{"compound": "SnTiSc2O6", "space_group": "#165", "method": "r2SCAN+rVV10", "mean atomic volume [Å³ per atom]": 13.6}
{"compound": "WFrCl7", "space_group": "#19", "method": "DFT (r2SCAN)", "mean atomic volume [Å³ per atom]": 29.5}
{"compound": "Ga5CaSi3", "space_group": "#12", "method": "DFT (r2SCAN)", "mean atomic volume [Å³ per atom]": 20.7}
{"compound": "Sb2SiSe5", "space_group": "#12", "method": "HSE06+D3", "E_f [eV/atom]": -0.33}
{"compound": "Ti2BC", "space_group": "C2/m", "method": "DFT (r2SCAN)", "E_f [eV/atom]": -0.96}
{"compound": "In3C2", "space_group": "Pmmm", "method": "DFT (r2SCAN)", "E_f [eV/atom]": 0.10}
{"compound": "Tc2SrBaO6", "space_group": "#139", "method": "hybrid DFT (HSE06)", "mean atomic volume [Å³ per atom]": 12.7}
{"compound": "Ni3TlBiS2", "space_group": "R-3m", "method": "DFT (r2SCAN)", "remark": "the magnetic order is undecided", "net magnetic moment μ [Bohr magnetons per atom]": 0.04}
{"compound": "RuHgCu2Se4", "space_group": "#11", "method": "r2SCAN+rVV10", "mean atomic volume [Å³ per atom]": 19.9}
{"compound": "Sm4Ba3O9", "space_group": "#146", "method": "r2SCANh", "E_f [eV/atom]": -3.38}
{"compound": "Ir2Ba3O9", "space_group": "#166", "method": "hybrid DFT (HSE06)", "calculated smallest direct band-gap energy Eg,dir [eV]": 1.97}
{"compound": "AgGeF3", "space_group": "#143", "method": "DFT (r2SCAN)", "net magnetic moment μ [Bohr magnetons per atom]": 0.00}